DFT results

According to r2SCAN shifted to the HSE06 gap+SOC, Na6Po2O (P-3m1) has a refractive index at long wavelengths of 2.38, an electronic permittivity of 5.68, a refractive index at 589 nm of 2.53, a birefringence at long wavelengths of 0.044, a birefringence at 589 nm of 0.076 and an onset of direct absorption at 1 per μm of 1.15 eV.
At the r2SCAN shifted to the HSE06 gap level, NiMgBaH4 (P2_13) shows a refractive index at long wavelengths of 2.45, an electronic permittivity of 6.02, a refractive index at 589 nm of 2.76, an onset of direct absorption at 1 per μm of 2.64 eV, a calculated onset above band gap of 0.20 eV and an onset of direct absorption at 10 per μm of 2.81 eV.
At the r2SCAN+rVV10 shifted to the HSE06 gap level, CdMg4Te5 (P3m1) shows a refractive index at long wavelengths of 2.33, an electronic permittivity of 5.45, a refractive index at 589 nm of 2.50, a birefringence at long wavelengths of 0.013, a birefringence at 589 nm of 0.001 and an onset of direct absorption at 1 per μm of 2.50 eV.
According to r2SCAN+U shifted to the HSE06 gap, Pd2CoK2O6 (C2/m) has a refractive index at long wavelengths of 2.38, an electronic permittivity of 5.68, a refractive index at 589 nm of 2.66, a birefringence at long wavelengths of 0.423, a birefringence at 589 nm of 0.610 and an onset of direct absorption at 1 per μm of 2.29 eV.
According to r2SCAN shifted to the HSE06 gap, RbDy(SO4)2 (rubidium dysprosium sulfate) (Pnna) has a refractive index at long wavelengths of 1.63, an electronic permittivity of 2.67, a refractive index at 589 nm of 1.65, a birefringence at long wavelengths of 0.040, a birefringence at 589 nm of 0.043 and a Abbe number of 80.
According to r2SCAN shifted to the HSE06 gap, IrY2SrO6 (P2_1/c) has a refractive index at long wavelengths of 2.14, an electronic permittivity of 4.58, a refractive index at 589 nm of 2.15, a birefringence at long wavelengths of 0.161, a birefringence at 589 nm of 0.345 and an onset of direct absorption at 1 per μm of 1.77 eV.
According to r2SCAN shifted to the HSE06 gap, BiAsO4 (I41/amd) has a refractive index at long wavelengths of 2.05, an electronic permittivity of 4.20, a refractive index at 589 nm of 2.10, a birefringence at long wavelengths of 0.086, a birefringence at 589 nm of 0.086 and a Abbe number of 27. In the lab, BiAsO4 (tetrarooseveltite, scheelite type, I41/a) shows a refractive index of 2.2 (at 589 nm, mean index).
At the r2SCAN shifted to the HSE06 gap level, VPaBa2O6 (Fm-3m) shows a refractive index at long wavelengths of 2.07, an electronic permittivity of 4.29, a refractive index at 589 nm of 2.12, an onset of direct absorption at 1 per μm of 3.57 eV, a calculated onset above band gap of 0.96 eV and an onset of direct absorption at 10 per μm of 4.24 eV.
At the r2SCAN shifted to the HSE06 gap+SOC level, K2PbSe2O6 (R-3m) shows a refractive index at long wavelengths of 1.85, an electronic permittivity of 3.43, a refractive index at 589 nm of 1.90, a birefringence at long wavelengths of 0.122, a birefringence at 589 nm of 0.133 and a Abbe number of 25.
According to r2SCAN+U shifted to the HSE06 gap, Ta2Mn2Mg2O9 (P-3c1) has a refractive index at long wavelengths of 2.00, an electronic permittivity of 3.99, a refractive index at 589 nm of 2.04, a birefringence at long wavelengths of 0.055, a birefringence at 589 nm of 0.060 and a Abbe number of 32.
At the r2SCAN+U shifted to the HSE06 gap level, Ni2ZnO4 (I4_1/amd) shows a refractive index at long wavelengths of 2.58, an electronic permittivity of 6.68, a refractive index at 589 nm of 3.47, a birefringence at long wavelengths of 0.277, a birefringence at 589 nm of 0.713 and an onset of direct absorption at 1 per μm of 1.99 eV.
According to r2SCAN+U+rVV10 shifted to the HSE06 gap, VNaK3Cl6 (R-3c) has a refractive index at long wavelengths of 1.64, an electronic permittivity of 2.70, a refractive index at 589 nm of 1.66, a birefringence at long wavelengths of 0.006, a birefringence at 589 nm of 0.006 and a Abbe number of 47.
At the r2SCAN+rVV10 shifted to the HSE06 gap level, BaSr5Te6 (C2/m) shows a refractive index at long wavelengths of 2.33, an electronic permittivity of 5.42, a refractive index at 589 nm of 2.50, a birefringence at long wavelengths of 0.001, a birefringence at 589 nm of 0.001 and an onset of direct absorption at 1 per μm of 3.06 eV.
According to r2SCAN+U shifted to the HSE06 gap, CrRbP2O7 (P2_1/c) has a refractive index at long wavelengths of 1.65, an electronic permittivity of 2.73, a refractive index at 589 nm of 1.67, a birefringence at long wavelengths of 0.024, a birefringence at 589 nm of 0.026 and a Abbe number of 55.
According to r2SCAN shifted to the HSE06 gap, Zn4MnS5 (Cm) has a refractive index at long wavelengths of 2.28, an electronic permittivity of 5.19, a refractive index at 589 nm of 2.37, a birefringence at long wavelengths of 0.018, a birefringence at 589 nm of 0.025 and a Abbe number of 19.
At the r2SCAN+rVV10 shifted to the HSE06 gap level, InSrCsBr6 (P312) shows a refractive index at long wavelengths of 1.71, an electronic permittivity of 2.94, a refractive index at 589 nm of 1.75, a birefringence at long wavelengths of 0.011, a birefringence at 589 nm of 0.013 and a Abbe number of 27.
At the r2SCAN+rVV10 shifted to the HSE06 gap level, Sr8Sb5Br (I-4) shows a refractive index at long wavelengths of 2.87, an electronic permittivity of 8.24, a refractive index at 589 nm of 3.88, a birefringence at long wavelengths of 0.052, a birefringence at 589 nm of 0.016 and an onset of direct absorption at 1 per μm of 1.81 eV.
According to r2SCAN shifted to the HSE06 gap, SnInF7 (P2_1/c) has a refractive index at long wavelengths of 1.49, an electronic permittivity of 2.23, a refractive index at 589 nm of 1.50, a birefringence at long wavelengths of 0.007, a birefringence at 589 nm of 0.007 and a Abbe number of 71.
At the r2SCAN+rVV10 shifted to the HSE06 gap level, Cd4RbP3 (R-3m) shows a refractive index at long wavelengths of 3.21, an electronic permittivity of 10.3, a refractive index at 589 nm of 4.07, a birefringence at long wavelengths of 0.295, a birefringence at 589 nm of 0.053 and an onset of direct absorption at 1 per μm of 0.65 eV.
According to r2SCAN shifted to the HSE06 gap, Co2TiHfSb2 (Pm) has a refractive index at long wavelengths of 4.12, an electronic permittivity of 16.9, a refractive index at 589 nm of 6.31, a birefringence at long wavelengths of 0.011, a birefringence at 589 nm of 0.125 and an onset of direct absorption at 1 per μm of 1.99 eV.
According to r2SCAN shifted to the HSE06 gap, NaAg2HF4 (Fmm2) has a refractive index at long wavelengths of 1.57, an electronic permittivity of 2.47, a refractive index at 589 nm of 1.60, a birefringence at long wavelengths of 0.093, a birefringence at 589 nm of 0.104 and a Abbe number of 30.
According to r2SCAN+rVV10 shifted to the HSE06 gap, KLiTcCl6 (P-31c) has a refractive index at long wavelengths of 1.83, an electronic permittivity of 3.36, a refractive index at 589 nm of 1.89, a birefringence at long wavelengths of 0.021, a birefringence at 589 nm of 0.030 and a Abbe number of 17.
According to r2SCAN+rVV10 shifted to the HSE06 gap, Np2ScTl3Te6 (C2/m) has a refractive index at long wavelengths of 3.17, an electronic permittivity of 10.1, a refractive index at 589 nm of 3.46, a birefringence at long wavelengths of 0.109, a birefringence at 589 nm of 0.462 and an onset of direct absorption at 1 per μm of 1.56 eV.
According to r2SCAN shifted to the HSE06 gap, Cr2EuCsO8 (P-3m1) has a refractive index at long wavelengths of 1.79, an electronic permittivity of 3.21, a refractive index at 589 nm of 1.84, a birefringence at long wavelengths of 0.009, a birefringence at 589 nm of 0.002 and a Abbe number of 20.